DFT results

orthorhombic Cu3 Ni3 Sn2 (Fmmm, no. 69), +1.5% equibiaxial strain in (100)
functional: r2SCAN meta-GGA
wavenumber of the lowest-lying optical phonon at the Brillouin zone centre (negative if imaginary): 46.02 cm^-1